Within scalar-relativistic ωB97M-V, the N–Cd pair (neutral atoms, isolated) (state: lowest found, energy reference: free atoms) (remark: not checked against measurements) is found to have an interaction potential at an internuclear distance of 0.15 Å of 10999.6 eV, an interaction potential at an internuclear distance of 0.2 Å of 6429.1 eV, an interaction potential at an internuclear distance of 0.25 Å of 4006.2 eV, an interaction potential at an internuclear distance of 0.3 Å of 2618.3 eV, an interaction potential at an internuclear distance of 0.35 Å of 1794.4 eV and an interaction potential at an internuclear distance of 0.4 Å of 1283.2 eV.
an isolated pair of neutral Xe and Au atoms (lowest electronic state found, relative to the separate atoms) was studied in scalar-relativistic MP2 (remark: not checked against measurements; less sure, as one determinant describes the pair poorly), where its interaction potential at an internuclear distance of 0.8 Å equals 905.2 eV and its interaction potential at an internuclear distance of 0.9 Å equals 569.7 eV.
Within scalar-relativistic MP2, the V–Y pair (neutral atoms, isolated) (state: lowest found, energy reference: free atoms) (remark: not checked against measurements) is found to have an interaction potential at an internuclear distance of 2.2 Å of -0.307 eV.
Within scalar-relativistic r²SCAN, the S–Cu pair (neutral atoms, isolated) (state: lowest found, energy reference: free atoms) (remark: not checked against measurements) is found to have an interaction potential at an internuclear distance of 0.5 Å of 891.3 eV, an interaction potential at an internuclear distance of 0.6 Å of 504.7 eV, an interaction potential at an internuclear distance of 0.7 Å of 277.4 eV, an interaction potential at an internuclear distance of 0.8 Å of 156.7 eV, an interaction potential at an internuclear distance of 0.9 Å of 92.42 eV and an interaction potential at an internuclear distance of 1 Å of 56.55 eV.
the Ne–Pt pair (neutral atoms, isolated) (state: lowest found, energy reference: free atoms) was studied in scalar-relativistic LDA (remark: not checked against measurements), where its interaction potential at an internuclear distance of 0.25 Å equals 7460.8 eV, its interaction potential at an internuclear distance of 0.3 Å equals 4770.1 eV, its interaction potential at an internuclear distance of 0.35 Å equals 3190.8 eV, its interaction potential at an internuclear distance of 0.4 Å equals 2222.2 eV, its interaction potential at an internuclear distance of 0.45 Å equals 1591.1 eV and its interaction potential at an internuclear distance of 0.5 Å equals 1156.6 eV.
Within scalar-relativistic ωB97M-V, an isolated pair of neutral Fe and Mo atoms (lowest electronic state found, relative to the separate atoms) (remark: not checked against measurements) is found to have an interaction potential at an internuclear distance of 0.6 Å of 979.4 eV, an interaction potential at an internuclear distance of 0.7 Å of 528.6 eV, an interaction potential at an internuclear distance of 0.8 Å of 291.5 eV, an interaction potential at an internuclear distance of 0.9 Å of 166.6 eV, an interaction potential at an internuclear distance of 1 Å of 97.34 eV and an interaction potential at an internuclear distance of 1.1 Å of 56.94 eV.
the N–Re pair (neutral atoms, isolated) (state: lowest found, energy reference: free atoms) was studied in scalar-relativistic CCSD(T) (remark: not checked against measurements; lacks spin-orbit coupling, which matters here), where its interaction potential at an internuclear distance of 1.4 Å equals -2.426 eV and its interaction potential at an internuclear distance of 1.5 Å equals -4.441 eV.
an isolated pair of neutral Cs and La atoms (lowest electronic state found, relative to the separate atoms) was studied in scalar-relativistic Hartree-Fock (remark: not checked against measurements), where its interaction potential at an internuclear distance of 1.4 Å equals 99.16 eV, its interaction potential at an internuclear distance of 1.5 Å equals 72.66 eV, its interaction potential at an internuclear distance of 1.6 Å equals 53.35 eV, its interaction potential at an internuclear distance of 1.8 Å equals 28.87 eV, its interaction potential at an internuclear distance of 2 Å equals 15.91 eV and its interaction potential at an internuclear distance of 2.2 Å equals 8.759 eV.
the Ni–Tl pair (neutral atoms, isolated) (state: lowest found, energy reference: free atoms) was studied in scalar-relativistic CCSD(T) (remark: not checked against measurements; lacks spin-orbit coupling, which matters here), where its interaction potential at an internuclear distance of 1.8 Å equals 3.705 eV, its interaction potential at an internuclear distance of 2 Å equals 0.329 eV and its interaction potential at an internuclear distance of 2.2 Å equals -1.218 eV.
an isolated pair of neutral F and Si atoms (lowest electronic state found, relative to the separate atoms) was studied in scalar-relativistic r²SCAN (remark: not checked against measurements), where its interaction potential at an internuclear distance of 0.35 Å equals 859.8 eV, its interaction potential at an internuclear distance of 0.4 Å equals 608.2 eV, its interaction potential at an internuclear distance of 0.45 Å equals 444.3 eV, its interaction potential at an internuclear distance of 0.5 Å equals 335.0 eV, its interaction potential at an internuclear distance of 0.6 Å equals 207.2 eV and its interaction potential at an internuclear distance of 0.7 Å equals 131.3 eV.
Within scalar-relativistic ωB97M-V, an isolated pair of neutral Ni and Te atoms (lowest electronic state found, relative to the separate atoms) (remark: not checked against measurements) is found to have an interaction potential at an internuclear distance of 0.7 Å of 672.3 eV, an interaction potential at an internuclear distance of 0.8 Å of 412.3 eV, an interaction potential at an internuclear distance of 0.9 Å of 257.0 eV, an interaction potential at an internuclear distance of 1 Å of 157.6 eV, an interaction potential at an internuclear distance of 1.1 Å of 96.90 eV and an interaction potential at an internuclear distance of 1.2 Å of 60.75 eV.
Within scalar-relativistic ωB97M-V, the Co–W pair (neutral atoms, isolated) (state: lowest found, energy reference: free atoms) (remark: not checked against measurements) is found to have an interaction potential at an internuclear distance of 0.3 Å of 10875.2 eV, an interaction potential at an internuclear distance of 0.35 Å of 7183.0 eV, an interaction potential at an internuclear distance of 0.4 Å of 4841.6 eV, an interaction potential at an internuclear distance of 0.45 Å of 3367.9 eV, an interaction potential at an internuclear distance of 0.5 Å of 2409.4 eV and an interaction potential at an internuclear distance of 0.6 Å of 1291.8 eV.
the Al–K pair (neutral atoms, isolated) (state: lowest found, energy reference: free atoms) was studied in scalar-relativistic MP2 (remark: not checked against measurements), where its interaction potential at an internuclear distance of 2.6 Å equals 0.275 eV and its interaction potential at an internuclear distance of 2.8 Å equals -0.135 eV.
the K–As pair (neutral atoms, isolated) (state: lowest found, energy reference: free atoms) was studied in scalar-relativistic r²SCAN (remark: not checked against measurements), where its interaction potential at an internuclear distance of 0.2 Å equals 11522.6 eV, its interaction potential at an internuclear distance of 0.25 Å equals 7035.4 eV, its interaction potential at an internuclear distance of 0.3 Å equals 4558.5 eV, its interaction potential at an internuclear distance of 0.35 Å equals 3122.9 eV, its interaction potential at an internuclear distance of 0.4 Å equals 2242.5 eV and its interaction potential at an internuclear distance of 0.45 Å equals 1642.5 eV.
Within scalar-relativistic Hartree-Fock, the Mo–Ta pair (neutral atoms, isolated) (state: lowest found, energy reference: free atoms) (remark: not checked against measurements) is found to have an interaction potential at an internuclear distance of 0.8 Å of 610.1 eV, an interaction potential at an internuclear distance of 0.9 Å of 362.4 eV and an interaction potential at an internuclear distance of 1 Å of 217.4 eV.
Within scalar-relativistic Hartree-Fock, the Mn–Ba pair (neutral atoms, isolated) (state: lowest found, energy reference: free atoms) (remark: not checked against measurements) is found to have an interaction potential at an internuclear distance of 0.7 Å of 669.1 eV, an interaction potential at an internuclear distance of 0.8 Å of 418.2 eV, an interaction potential at an internuclear distance of 0.9 Å of 262.0 eV, an interaction potential at an internuclear distance of 1 Å of 165.7 eV, an interaction potential at an internuclear distance of 1.1 Å of 108.6 eV and an interaction potential at an internuclear distance of 1.2 Å of 73.79 eV.
the Al–Si pair (neutral atoms, isolated) (state: lowest found, energy reference: free atoms) was studied in scalar-relativistic Hartree-Fock (remark: not checked against measurements), where its interaction potential at an internuclear distance of 0.125 Å equals 9392.1 eV, its interaction potential at an internuclear distance of 0.15 Å equals 6924.9 eV, its interaction potential at an internuclear distance of 0.2 Å equals 4077.6 eV, its interaction potential at an internuclear distance of 0.25 Å equals 2566.2 eV, its interaction potential at an internuclear distance of 0.3 Å equals 1709.8 eV and its interaction potential at an internuclear distance of 0.35 Å equals 1201.1 eV.
Within scalar-relativistic CCSD(T), the Cr–Zn pair (neutral atoms, isolated) (state: lowest found, energy reference: free atoms) (remark: not checked against measurements) is found to have an interaction potential at an internuclear distance of 2.2 Å of 0.345 eV and an interaction potential at an internuclear distance of 2.4 Å of -0.061 eV.
Within scalar-relativistic ωB97M-V, an isolated pair of neutral K and Xe atoms (lowest electronic state found, relative to the separate atoms) (remark: not checked against measurements) is found to have an interaction potential at an internuclear distance of 2 Å of 8.936 eV, an interaction potential at an internuclear distance of 2.2 Å of 4.880 eV, an interaction potential at an internuclear distance of 2.4 Å of 2.632 eV, an interaction potential at an internuclear distance of 2.6 Å of 1.410 eV, an interaction potential at an internuclear distance of 2.8 Å of 0.757 eV and an interaction potential at an internuclear distance of 3 Å of 0.414 eV.
the Mn–Hf pair (neutral atoms, isolated) (state: lowest found, energy reference: free atoms) was studied in scalar-relativistic ωB97M-V (remark: not checked against measurements), where its interaction potential at an internuclear distance of 0.7 Å equals 651.9 eV, its interaction potential at an internuclear distance of 0.8 Å equals 361.9 eV and its interaction potential at an internuclear distance of 0.9 Å equals 205.8 eV.
Within scalar-relativistic LDA, the H–In pair (neutral atoms, isolated) (state: lowest found, energy reference: free atoms) (remark: not checked against measurements) is found to have an interaction potential at an internuclear distance of 1.2 Å of 1.264 eV, an interaction potential at an internuclear distance of 1.3 Å of -0.475 eV and an interaction potential at an internuclear distance of 1.4 Å of -1.601 eV.
the C–Ne pair (neutral atoms, isolated) (state: lowest found, energy reference: free atoms) was studied in scalar-relativistic LDA (remark: not checked against measurements), where its interaction potential at an internuclear distance of 2.2 Å equals -0.095 eV and its interaction potential at an internuclear distance of 2.4 Å equals -0.089 eV.
Within scalar-relativistic ωB97M-V, an isolated pair of neutral H and Mg atoms (lowest electronic state found, relative to the separate atoms) (remark: not checked against measurements) is found to have an interaction potential at an internuclear distance of 0.6 Å of 29.13 eV, an interaction potential at an internuclear distance of 0.7 Å of 19.69 eV, an interaction potential at an internuclear distance of 0.8 Å of 13.06 eV, an interaction potential at an internuclear distance of 0.9 Å of 8.329 eV, an interaction potential at an internuclear distance of 1 Å of 4.993 eV and an interaction potential at an internuclear distance of 1.1 Å of 2.682 eV.
the C–Re pair (neutral atoms, isolated) (state: lowest found, energy reference: free atoms) was studied in scalar-relativistic CCSD(T) (remark: not checked against measurements; lacks spin-orbit coupling, which matters here), where its interaction potential at an internuclear distance of 1.4 Å equals -1.935 eV and its interaction potential at an internuclear distance of 1.5 Å equals -4.093 eV.